Meep, on r2SCAN+rVV10 with the gap of HSE06 predicts that monoclinic BiAgBaSe₃ (space group #11) has a wire-grid PER at 193 nm of 15.3 dB and a 193 nm transmittance as a wire-grid polarizer of 26 %.

Meep, on r2SCAN+rVV10 with the gap of HSE06 gives triclinic Sb₃AsO₆ (space group #2) a wire-grid PER at 193 nm of 41.0 dB and a 193 nm transmittance as a wire-grid polarizer of 27 %.